DFT results

HSE06+SOC run on 1T-ZrTe2 finished: undoped carriers of each sign (300 K) = 3.4e+20 per cm³, undoped carriers of each sign (600 K) = 3.7e+20 per cm³, undoped carriers of each sign (900 K) = 4.3e+20 per cm³
DFT-r2SCAN run on delafossite CuRhO2 in R-3m finished: calculated least direct gap = 1.47 eV
HSE06+SOC run on AgBS2 in I-42d, p-type conduction finished: Seebeck coefficient at 600 K (doping 1e+18 per cm³) = 763 μV/K, Seebeck coefficient at 600 K (doping 1e+19 per cm³) = 565 μV/K, Seebeck coefficient at 600 K (doping 1e+20 per cm³) = 369 μV/K, Seebeck coefficient at 600 K (doping 1e+21 per cm³) = 186 μV/K
DFT-r2SCAN run on Ruddlesden–Popper antiperovskite Li7O2Br3 finished: isochoric specific heat at 298 K = 0.787 J/(g K)
r2SCAN+SOC run on SrAlSiN3 in P2_1, p-type conduction finished: Seebeck coefficient at 600 K (doping 1e+18 per cm³) = 619 μV/K, Seebeck coefficient at 600 K (doping 1e+19 per cm³) = 422 μV/K, Seebeck coefficient at 600 K (doping 1e+20 per cm³) = 231 μV/K, Seebeck coefficient at 600 K (doping 1e+21 per cm³) = 88 μV/K
DFT-r2SCAN run on CdO in I4/mcm finished: rms displacement along one axis at 298 K (Cd) = 0.097 Å, rms displacement along one axis at 298 K (O) = 0.099 Å
DFT-r2SCAN run on SnTa3S6 in P6_3/mcm finished: calculated band gap = 0.00 eV
r2SCAN+U run on Sr3Cr2O6 in I4/mmm, for T = 300 K finished: lattice thermal conductivity within one 100 nm grain (a) = 4.8 W/(m K), lattice thermal conductivity within one 100 nm grain (b) = 4.8 W/(m K), lattice thermal conductivity within one 100 nm grain (c) = 2.3 W/(m K)
PBEsol+U run on FeN in F-43m (remark: without LO-TO splitting) finished: highest zone-center phonon frequency = 522 cm-1
DFT-r2SCAN run on GaVO4 in Cmcm finished: static dielectric constant = 10.4
r2SCAN and r2SCAN+rVV10 run on LaAgMgTe3 in P2_1/m finished: highest polar longitudinal frequency = 228 cm-1
DFT-r2SCAN run on Mg2GeS4 in Pnma finished: rms displacement at 298 K (Mg, a) = 0.108 Å, rms displacement at 298 K (Mg, b) = 0.108 Å, rms displacement at 298 K (Mg, c) = 0.103 Å, rms displacement at 298 K (Ge, a) = 0.089 Å, rms displacement at 298 K (Ge, b) = 0.091 Å, rms displacement at 298 K (Ge, c) = 0.075 Å
DFT-r2SCAN run on Zn2InSbO6 in R3 finished: energy above hull = 13 meV/atom, cohesive energy = 4.17 eV/atom, density = 6.79 g/cm³, formation energy with spin-orbit coupling = -1.670 eV/atom
r2SCAN+SOC run on BaAg2SiSe4 in I-42m, electrons (remark: The undoped crystal's own electrons and holes change the coefficient by 10 μV/K or more up to 10¹⁸ per cm³ at 900 K, and the second set's often at heavier doping and lower temperature too. Those values hang on the gap, and on giving electrons and holes the same relaxation time. r2SCAN usually makes a gap too narrow. HSE06 gives these bands a gap of 1.21 eV) finished: Seebeck coefficient at 900 K (doping 1e+18 per cm³) = -400 μV/K, Seebeck coefficient at 900 K (doping 1e+19 per cm³) = -238 μV/K, Seebeck coefficient at 900 K (doping 1e+20 per cm³) = -90 μV/K
DFT-r2SCAN run on GaAl2P3 in Cc, for T = 600 K finished: lattice thermal conductivity within one 100 nm grain (a) = 7.5 W/(m K), lattice thermal conductivity within one 100 nm grain (b) = 6.6 W/(m K), lattice thermal conductivity within one 100 nm grain (c) = 7.9 W/(m K)
r2SCAN+rVV10 run on PtS2 in R-3m finished: cohesive energy with spin-orbit coupling = 4.34 eV/atom; vs experiment: PtS2 (P-3m1): cohesive energy 4.25 eV per atom (heats of formation)
DFT-r2SCAN run on YCu3S3 in R-3, for T = 300 K finished: lattice thermal conductivity within one 100 nm grain (a) = 1.1 W/(m K), lattice thermal conductivity within one 100 nm grain (b) = 1.1 W/(m K), lattice thermal conductivity within one 100 nm grain (c) = 0.85 W/(m K)
DFT-r2SCAN run on ordered Mg0.125Zn0.875O in Cm, for T = 300 K finished: median free path (heat carriers) = 160 nm, median speed (heat carriers) = 2.7 km/s, median lifetime (heat carriers) = 47 ps
r2SCAN+U and HSE06 run on columbite CoNb2O6 finished: strongest infrared line = 664 cm-1, strongest infrared line's intensity = 1783 km/mol, total infrared intensity = 12075 km/mol, highest polar longitudinal frequency = 879 cm-1
r2SCAN+SOC run on Rb2LaNb2O7Cl in P4/mmm, p-type conduction finished: Seebeck coefficient at 900 K (doping 1e+18 per cm³) = 847 μV/K, Seebeck coefficient at 900 K (doping 1e+19 per cm³) = 649 μV/K, Seebeck coefficient at 900 K (doping 1e+20 per cm³) = 451 μV/K, Seebeck coefficient at 900 K (doping 1e+21 per cm³) = 253 μV/K
DFT-r2SCAN run on Zr2FePdBi2 in I-42d finished: static dielectric constant = 33.2
DFT-r2SCAN run on YZnSn in P6_3/mmc finished: highest mode slope = 4.2 cm-1/GPa, highest mode Gruneisen parameter = 1.38, least Gruneisen parameter of modes from 50 cm-1 = 0.6, bulk modulus = 68 GPa
DFT-r2SCAN run on ZnPtIrO6 in P-31c (remark: may be too low, without LO-TO splitting) finished: highest phonon frequency = 677 cm-1
DFT-r2SCAN run on VIrGe in F-43m, for T = 600 K finished: frequency below which heat is carried (50%) = 73 cm-1, frequency below which heat is carried (90%) = 155 cm-1
DFT-r2SCAN run on LiSr3As2H in Pnma finished: mean longitudinal polar phonon = 30 meV
DFT-HSE06 run on ErBi2O4Br in P4/mmm, electrons finished: highest power factor over relaxation time (300 K) = 2.3 ×10¹⁰ W/(m K² s), highest power factor over relaxation time (600 K) = 6.3 ×10¹⁰ W/(m K² s), highest power factor over relaxation time (900 K) = 12 ×10¹⁰ W/(m K² s)
r2SCAN+SOC run on orthorhombic FeTe2, p-type conduction (remark: The undoped crystal's own electrons and holes change the coefficient by 10 μV/K or more up to 10¹⁹ per cm³ at 600 K and up to 10²⁰ at 900 K, and the second set's often at heavier doping and lower temperature too. Those values hang on the gap, and on giving electrons and holes the same relaxation time. r2SCAN usually makes a gap too narrow) finished: Seebeck coefficient at 600 K (doping 1e+18 per cm³) = 240 μV/K, Seebeck coefficient at 600 K (doping 1e+19 per cm³) = 328 μV/K, Seebeck coefficient at 600 K (doping 1e+20 per cm³) = 171 μV/K, Seebeck coefficient at 600 K (doping 1e+21 per cm³) = 65 μV/K
HSE06+SOC run on Na2MgB4N4H20 in I4_1/a, n-type carriers finished: Seebeck coefficient at 600 K (doping 1e+18 per cm³) = -612 μV/K, Seebeck coefficient at 600 K (doping 1e+19 per cm³) = -414 μV/K, Seebeck coefficient at 600 K (doping 1e+20 per cm³) = -223 μV/K, Seebeck coefficient at 600 K (doping 1e+21 per cm³) = -61 μV/K
DFT-r2SCAN run on CoGaV3Se8 in R3m, for T = 600 K finished: median free path (heat carriers) = 40 nm, median speed (heat carriers) = 2.6 km/s, median lifetime (heat carriers) = 14 ps
DFT-r2SCAN run on CdBeO2 in I-42d, for T = 600 K finished: lattice thermal conductivity within one 100 nm grain (a) = 3.3 W/(m K), lattice thermal conductivity within one 100 nm grain (b) = 3.3 W/(m K), lattice thermal conductivity within one 100 nm grain (c) = 3.1 W/(m K)
r2SCAN+SOC run on Zn2P2S6 in C2/m, n-type carriers finished: highest power factor over relaxation time (300 K) = 22 ×10¹⁰ W/(m K² s), highest power factor over relaxation time (600 K) = 54 ×10¹⁰ W/(m K² s), highest power factor over relaxation time (900 K) = 80 ×10¹⁰ W/(m K² s)
DFT-r2SCAN run on L21 Rh2MnAl finished: mean phonon frequency (Rh) = 163 cm-1, mean phonon frequency (Mn) = 226 cm-1, mean phonon frequency (Al) = 285 cm-1